Calculated properties

crystal, case, method, remark, "surface energy γ (mean of both faces, relative to the crystal and free HCl at 0 K) [J/m^2]", E − E_ref (ref.: bulk monoclinic P21/c with isolated HCl at 0 K) [meV per cation], parent-crystal ΔE vs. bulk monoclinic (P21/c) [meV per cation]
free-standing (001) slab of polar orthorhombic (Pca21) Hf0.5Zr0.5O2 with 6 cation layers, "polarized along c, alternating planes of hafnium and zirconium, ion pairs added at 1 per 26 Å², Cl⁻ on the positive face and H⁺ on the negative face", PBEsol on r2SCAN+rVV10 geometries, not checked against measurements, 1.1, 360.5, 55.8